Calculated properties

Calculations on Mo on the Fe site (MoFe) in cubic FeIr$_3$ (No. 221) (site fraction 1/8) with r²SCAN-L yield a DOS near E$_F$ (about ±0.4 eV) of 0.974 states/eV per atom, a spin polarisation near the Fermi level of 19.93 %, a net μ$_{spin}$ per cell of 24.66 μB and a largest on-site spin moment of 2.989 μB.

With WC, we obtain for a neutral Zn-on-W antisite in HfWZn4 (F-43m) (24-atom cell) a DOS near E$_F$ (about ±0.4 eV) of 0.449 states/eV per atom.

Calculations on a tetragonal Nb$_4$VGa$_3$(100) slab (No. 140) (10.1 Å thin film) with DFT-PBEsol yield a workfunction of 4.19 eV.

Calculations on FrZnBi (P-6m2) with optPBE-vdW yield a calculated VBM–CBM gap of 0.00 eV.